{"formula": "ScIn3O6", "sg": "Cm", "xc": "r²SCAN", "average distance from the In site to its first coordination shell [Å]": 2.164}
{"formula": "YScIn2N4 (yttrium scandium indium nitride)", "sg": "Cm", "xc": "r²SCAN", "average distance from the In site to its first coordination shell [Å]": 2.348}